First-principles data

According to PBEsol on HSE06 geometries, the vacancy–nitrogen complex (Vac_Al–N_O) in theta-aluminum(III) oxide (charge -3, spin 1/2, on the Al site with 4 O at a mean 1.77 Å and the O site with 3 Al at a mean 1.83 Å, about Cs symmetry, nucleus: Al with 4 O at 1.75 to 1.78 Å, 4.25 Å from the atom with the most spin) has a quadrupole coupling constant CQ(²⁷Al) of 5.03 MHz and a N↑ − N↓ in the atom's Voronoi cell of 0.003 electrons. According to HSE, molybdenum replacing aluminum in aluminium nitride (charge -1, spin 2, about C1 symmetry, nucleus: Al with 4 N at 1.82 to 1.91 Å, 3.11 Å from the atom with the most spin) has a quadrupole coupling constant CQ(²⁷Al) of -5.01 MHz, an asymmetry parameter of the electric-field-gradient (EFG) tensor of 0.22, a N↑ − N↓ in the atom's Voronoi cell of 0.050 electrons, a net s-electron spin within the atom's projector augmented-wave sphere of 0.003 electrons, a l = 1 component of the spin population in the atom's PAW sphere of 0.007 electrons and a Nd↑ − Nd↓ in the atom's PAW sphere of 0.008 electrons.